Calculated properties

YMoPb (P4/nmm) by r2SCAN meta-GGA (remark: without LO-TO splitting) -> highest phonon wavenumber at q = 0 (without LO–TO splitting) 215 1/cm
Sn$_{2}$ZrS$_{3}$Se$_{3}$ (#156), ε$_{biax}$ = -0.5% in the (0001) plane by r²SCAN+D3(BJ)-ATM -> E(ε) − E(0) 0.583 meV atom⁻¹, mean in-plane stress σ$_{∥}$ (positive = tensile) -0.762 GPa
ordered In$_{0.25}$Ga$_{0.5}$Al$_{0.25}$Sb (#160) by DFT (PBEsol) -> volume per atom 30 Å3/atom
Sn$_{3}$Zn$_{3}$SbP$_{5}$ (#8) by r2SCAN meta-GGA -> density 4.790 g cm⁻³, average distance from each atom to its closest neighbor 2.432 Å, lattice parameter along the a axis 7.073 Å, lattice parameter b 12.27 Å, lattice parameter c 7.028 Å, conventional-cell β 109.5 degrees
ordered Ba$_{1.5}$Sr$_{0.5}$Ag$_{2}$S$_{3}$ (#8) by HSE06 hybrid DFT (remark: without LO-TO splitting) -> highest phonon wavenumber at q = 0 (without LO–TO splitting) 266 1/cm
Ga$_{7}$P$_{3}$As$_{3}$Sb (#160) by DFT (PBEsol) -> volume per atom 22 Å3/atom
Ru$_{3}$Nb (#194) by SevenNet-0 (machine-learned potential) -> E$_{f}$ -0.1 eV per atom
MoCr$_{2}$Nb$_{2}$Ta (#65), ε$_{biax}$ = -2.4% in the (010) plane by TM -> volume per atom 15 Å3/atom
Al$_{2}$B$_{3}$P$_{4}$Sb (#160), in the unit cell of Al$_{2}$B$_{3}$P$_{4}$As by r2SCAN meta-GGA -> average distance from each atom to its closest neighbor 2.080 Å, average nearest-neighbor distance at the 4-coordinate Sb site 2.192 Å
SnCu$_{2}$Ba (#166), in the unit cell of BaAu$_{2}$Sn by r2SCAN meta-GGA (remark: doubtful) -> intraband plasma frequency ω$_{p}$ (E ∥ c) 1.950 eV
molybdenum sesquioxide (Mo$_{2}$O$_{3}$) (#167), ε = +1.5% along [11$\bar{2}$0], all other strain components zero by HSE06 hybrid DFT -> density of states within about 0.2 eV of the Fermi energy 0.107 states/eV per atom
Al$_{3}$Fe$_{2}$ (#164) by HSE06 hybrid DFT -> density of states within about 0.4 eV of the Fermi energy 0.241 states/eV per atom, max. atomic spin moment m$_{s}$ 2.773 μ_B